First-principles data

PBEsol predicts that Cs [Im3̄m] (ε = -2.4% along [001], all other strain components zero) has a density of states within about 0.2 eV of the Fermi level of 1.281 states/eV per atom and a mean Fermi velocity of 5.269 10⁵ m/s.